Calculated properties

According to r2SCAN ΔSCF on r2SCAN+rVV10 geometries, a C atom (in C4F5; bonded to 2 F and C) of reacted hexafluorobutadiene (split into C4F5 (on Hf and O) and F (on Hf)) on bare m-HfO2(-111) surface (coverage 0.76 per nm²) (remark: its lab check passed, but had no case like this; other products may be lower; less sure, as electrons probably drifted into a level that the hole pulls down) has a C 1s core-level binding energy (CLBE, from the surface's pre-adsorption vacuum level, aligned to one measured peak) of 295.65 eV.
At the RPBE ΔSCF on r2SCAN+rVV10 geometries level, a C atom (in C2H5N; bonded to 2 H and N, and to 3 Mo of the surface) of the adsorbed product of the step NMe2* → MeN=CH2* + H* (earlier: NMe2 is adsorbed alone) on uncovered (110) face of molybdenum (coverage 0.89 per nm²) (remark: its lab check passed, but had no case like this; the product may have lower forms) shows a C 1s binding energy (referenced to the Fermi level, calibrated to one measured line) of 284.95 eV.
According to HSE06 ΔSCF on r2SCAN+rVV10 geometries, a C atom (in C2H5S; bonded to 2 H, C and S) of reacted EtSH (split into C2H5S (on Zn) and H (on O)) on hydroxylated w-ZnO(0001) with a bridging OH coverage of 5.6 nm⁻² (coverage 0.92 per nm²) (remark: its lab check passed, but had no case like this; the slab has an unscreened polarization field; the slab's own field lowers the top's lines by roughly 0.2 eV against the substrate's; other products may be lower) has a C 1s core-level binding energy (CLBE, from the surface's pre-adsorption vacuum level, aligned to one measured peak) of 288.90 eV.
According to r2SCAN ΔSCF on r2SCAN+rVV10 geometries, a C atom (in a molecule with no bond to the surface; bonded to 2 O and C) of intact adsorbed tBuCOOH on SiO2(101) (α-cristobalite, single SiOH: 4.9 nm⁻²) (coverage 0.61 per nm²) (remark: its lab check passed, but had no case like this) has a C 1s core-level binding energy (CLBE, from the surface's pre-adsorption vacuum level, aligned to one measured peak) of 294.72 eV.